First-principles data

| compound | symmetry | case | theory | remark | result |
|---|---|---|---|---|---|
| TiCo4Ge6 | #121 | (001) surface plane, film 12.7 angstroms in thickness | DFT (PBEsol) | - | work function 5.0 eV |
| A-type Sm2O3 | - | - | DFT (PBEsol) | - | density of states within about 0.2 eV of the Fermi level 2.505 states/eV per atom; spin polarisation near the Fermi level 100 %; largest spin moment on one atom 4.932 μB |
| Mo2C | #166 | (11-20) surface plane, film 5.9 angstroms in thickness | r2SCAN meta-GGA | - | surface energy 3.3 J/m² |
| InAl4AsSb4 | R3m | neutral Al-on-As antisite, 70-atom cell | r2SCAN+D3(BJ) | doubtful: the moment doesn't fit the electron count, so bands are partly filled on this k-mesh | theoretical widest gap near the Fermi level 0.312 eV; theoretical gap between filled and empty levels 0.000 eV |